Simulation summary

Crystal & Symmetry & Theory & Magnetocrystalline anisotropy coefficient [MJ/m³] & Magneto-crystalline anisotropy energy E$_{MCA}$ [meV per magnetic atom] \\
\hline
LuMn2 & Cmcm & r²SCAN + spin-orbit coupling & 1.77 & 0.30 \\